Calculated properties

We ran PBEsol on HSE06 geometries on Y on Ge's site next to interstitial H in α-quartz GeO2 (P3121) (charge +1, spin 1/2, about C1 symmetry, nucleus: Ge with 4 O at 1.72 to 1.79 Å, 1.79 Å from the atom with the most spin) (remark: a lower, rearranged state exists) and found that its nuclear quadrupole coupling constant C$_Q$ of ⁷³Ge is 16.6 MHz and its site spin magnetisation (Voronoi-cell integration) is -0.007 electrons.